When ordered Ta0.5Nb0.5W2.5Mo0.5 (space group R3m, rhombohedral) (+0.8% (0001) biaxial strain) is calculated with r2SCAN, the a-axis length is 4.561 Å, the cell length c is 21.98 Å, the crystallographic density Dx is 16.21 g/cm^3, the mean distance to the closest neighbouring atom is 2.720 Å, the minimum distance from Nb to its nearest neighbors is 2.743 Å and the longest Nb bond length in the first coordination shell is 2.806 Å.